Calculations on Na₂Sn₃Te₆ (C2/m) with r²SCAN+rVV10 yield an interband imaginary permittivity ε″ at 3 eV of 9.3 and an interband imaginary permittivity ε″ at 5 eV of 9.3. Calculations on Mg2NbRh2 (Cmmm) with r2SCAN yield an interband imaginary permittivity ε″ at 3 eV of 13 and an interband imaginary permittivity ε″ at 5 eV of 8.9. With r2SCAN, we obtain for BCaPd₂ (P6₂22) an interband imaginary permittivity ε″ at 3 eV of 8.8 and an interband imaginary permittivity ε″ at 5 eV of 5.9. Calculations on Nb3V8Ru (R3m) with r2SCAN yield an interband imaginary permittivity ε″ at 0.5 eV of 56, an interband imaginary permittivity ε″ at 0.75 eV of 62, an interband imaginary permittivity ε″ at 1 eV of 55, an interband imaginary permittivity ε″ at 1.25 eV of 48, an interband imaginary permittivity ε″ at 1.5 eV of 45 and an interband imaginary permittivity ε″ at 2 eV of 36. With r2SCAN, we obtain for Rh₂Ru₃V₃ (Pmmm) an interband imaginary permittivity ε″ at 0.5 eV of 111, an interband imaginary permittivity ε″ at 0.75 eV of 68, an interband imaginary permittivity ε″ at 1 eV of 53, an interband imaginary permittivity ε″ at 1.25 eV of 47, an interband imaginary permittivity ε″ at 1.5 eV of 42 and an interband imaginary permittivity ε″ at 2 eV of 46. Calculations on La₂P₂Rh₅ (P4/mmm) with r2SCAN yield an interband imaginary permittivity ε″ at 3 eV of 10 and an interband imaginary permittivity ε″ at 5 eV of 7.8. Calculations on AlFeRh₂ (P4/mmm) with r2SCAN yield an interband imaginary permittivity ε″ at 0.5 eV of 48, an interband imaginary permittivity ε″ at 0.75 eV of 39, an interband imaginary permittivity ε″ at 1 eV of 23, an interband imaginary permittivity ε″ at 1.25 eV of 25, an interband imaginary permittivity ε″ at 1.5 eV of 28 and an interband imaginary permittivity ε″ at 2 eV of 29. Calculations on Pd₆TeZr (P4/mmm) with r2SCAN yield an interband imaginary permittivity ε″ at 0.5 eV of 61, an interband imaginary permittivity ε″ at 0.75 eV of 31, an interband imaginary permittivity ε″ at 1 eV of 25, an interband imaginary permittivity ε″ at 1.25 eV of 23, an interband imaginary permittivity ε″ at 1.5 eV of 17 and an interband imaginary permittivity ε″ at 2 eV of 24. With r2SCAN, we obtain for Hf3Zr4 (P63/m) an interband imaginary permittivity ε″ at 3 eV of 18 and an interband imaginary permittivity ε″ at 5 eV of 7.4. With r2SCAN, we obtain for C₂GaHf₄Sb (P6̄m2) an interband imaginary permittivity ε″ at 0.5 eV of 61, an interband imaginary permittivity ε″ at 0.75 eV of 51, an interband imaginary permittivity ε″ at 1 eV of 35, an interband imaginary permittivity ε″ at 1.25 eV of 27, an interband imaginary permittivity ε″ at 1.5 eV of 23 and an interband imaginary permittivity ε″ at 2 eV of 15. With r2SCAN, we obtain for ScHf2Rh3 (P4/mmm) an interband imaginary permittivity ε″ at 3 eV of 7.8 and an interband imaginary permittivity ε″ at 5 eV of 13. With r2SCAN, we obtain for YRhZn (Pnma) an interband imaginary permittivity ε″ at 3 eV of 15 and an interband imaginary permittivity ε″ at 5 eV of 5.4. With r2SCAN, we obtain for AuB₂Nb₄S (P6̄m2) an interband imaginary permittivity ε″ at 0.5 eV of 39, an interband imaginary permittivity ε″ at 0.75 eV of 37, an interband imaginary permittivity ε″ at 1 eV of 32, an interband imaginary permittivity ε″ at 1.25 eV of 31, an interband imaginary permittivity ε″ at 1.5 eV of 37 and an interband imaginary permittivity ε″ at 2 eV of 14. With r²SCAN+U, we obtain for Cr₂O₈TaZr (Cmmm) an interband imaginary permittivity ε″ at 3 eV of 0.79 and an interband imaginary permittivity ε″ at 5 eV of 6.6. Calculations on GdB12 (Fm-3m) with r2SCAN yield an interband imaginary permittivity ε″ at 0.5 eV of 43, an interband imaginary permittivity ε″ at 0.75 eV of 16, an interband imaginary permittivity ε″ at 1 eV of 7.8, an interband imaginary permittivity ε″ at 1.25 eV of 3.6, an interband imaginary permittivity ε″ at 1.5 eV of 2.1 and an interband imaginary permittivity ε″ at 2 eV of 6.3. Calculations on Hf₂NbTe (P4/mmm) with r2SCAN yield an interband imaginary permittivity ε″ at 0.5 eV of 35, an interband imaginary permittivity ε″ at 0.75 eV of 34, an interband imaginary permittivity ε″ at 1 eV of 37, an interband imaginary permittivity ε″ at 1.25 eV of 37, an interband imaginary permittivity ε″ at 1.5 eV of 29 and an interband imaginary permittivity ε″ at 2 eV of 21. Calculations on Ag₄Ga (Fdd2) with r2SCAN yield an interband imaginary permittivity ε″ at 0.5 eV of 76, an interband imaginary permittivity ε″ at 0.75 eV of 63, an interband imaginary permittivity ε″ at 1 eV of 62, an interband imaginary permittivity ε″ at 1.25 eV of 36, an interband imaginary permittivity ε″ at 1.5 eV of 23 and an interband imaginary permittivity ε″ at 2 eV of 16. Calculations on ZrAgAuZn (F-43m) with r2SCAN yield an interband imaginary permittivity ε″ at 3 eV of 13 and an interband imaginary permittivity ε″ at 5 eV of 12. Calculations on AuCaSi (Imm2) with r2SCAN yield an interband imaginary permittivity ε″ at 0.5 eV of 14, an interband imaginary permittivity ε″ at 0.75 eV of 18, an interband imaginary permittivity ε″ at 1 eV of 17, an interband imaginary permittivity ε″ at 1.25 eV of 13, an interband imaginary permittivity ε″ at 1.5 eV of 10 and an interband imaginary permittivity ε″ at 2 eV of 14. Calculations on EuCuO2 (R-3m) with r²SCAN+U yield an interband imaginary permittivity ε″ at 3 eV of 0.04 and an interband imaginary permittivity ε″ at 5 eV of 2.2. With r2SCAN, we obtain for CaPdAlSi2 (I-4m2) an interband imaginary permittivity ε″ at 3 eV of 17 and an interband imaginary permittivity ε″ at 5 eV of 7.7. Calculations on MnNi6Al (P4/mmm) with r2SCAN yield an interband imaginary permittivity ε″ at 3 eV of 14 and an interband imaginary permittivity ε″ at 5 eV of 7.1. With r2SCAN, we obtain for As₄GaSiZn₂ (I4̄2m) an interband imaginary permittivity ε″ at 3 eV of 5.3 and an interband imaginary permittivity ε″ at 5 eV of 13. With r2SCAN, we obtain for AcCaZn₂ (Fm3̄m) an interband imaginary permittivity ε″ at 3 eV of 5.2 and an interband imaginary permittivity ε″ at 5 eV of 3.2. Calculations on IrMg₃Sn₃ (P6₃/mmc) with r2SCAN yield an interband imaginary permittivity ε″ at 3 eV of 15 and an interband imaginary permittivity ε″ at 5 eV of 6.4. With r2SCAN, we obtain for AlLa₂Mg₃Pd₂ (Cm) an interband imaginary permittivity ε″ at 3 eV of 8.9 and an interband imaginary permittivity ε″ at 5 eV of 6.7. Calculations on Mn₂NbTa₃ (P4/mmm) with r2SCAN yield an interband imaginary permittivity ε″ at 3 eV of 23 and an interband imaginary permittivity ε″ at 5 eV of 14. Calculations on Pd₃S₂ (C2/c) with r2SCAN yield an interband imaginary permittivity ε″ at 3 eV of 7.4 and an interband imaginary permittivity ε″ at 5 eV of 5.2. Calculations on In₈Na₂Pd (P4/mmm) with r2SCAN yield an interband imaginary permittivity ε″ at 0.5 eV of 123, an interband imaginary permittivity ε″ at 0.75 eV of 74, an interband imaginary permittivity ε″ at 1 eV of 53, an interband imaginary permittivity ε″ at 1.25 eV of 44, an interband imaginary permittivity ε″ at 1.5 eV of 40 and an interband imaginary permittivity ε″ at 2 eV of 18. With r2SCAN, we obtain for RuSn₂Sr (P2₁/m) an interband imaginary permittivity ε″ at 0.5 eV of 43, an interband imaginary permittivity ε″ at 0.75 eV of 28, an interband imaginary permittivity ε″ at 1 eV of 21, an interband imaginary permittivity ε″ at 1.25 eV of 20, an interband imaginary permittivity ε″ at 1.5 eV of 18 and an interband imaginary permittivity ε″ at 2 eV of 16. With r2SCAN, we obtain for Ca₃InZn₃ (C2/m) an interband imaginary permittivity ε″ at 0.5 eV of 94, an interband imaginary permittivity ε″ at 0.75 eV of 52, an interband imaginary permittivity ε″ at 1 eV of 32, an interband imaginary permittivity ε″ at 1.25 eV of 25, an interband imaginary permittivity ε″ at 1.5 eV of 19 and an interband imaginary permittivity ε″ at 2 eV of 10. Calculations on HfSnSe4 (P2/m) with r²SCAN+rVV10 yield an interband imaginary permittivity ε″ at 0.5 eV of 0.45, an interband imaginary permittivity ε″ at 0.75 eV of 0.58, an interband imaginary permittivity ε″ at 1 eV of 3.1, an interband imaginary permittivity ε″ at 1.25 eV of 3.5, an interband imaginary permittivity ε″ at 1.5 eV of 3.7 and an interband imaginary permittivity ε″ at 2 eV of 9.1.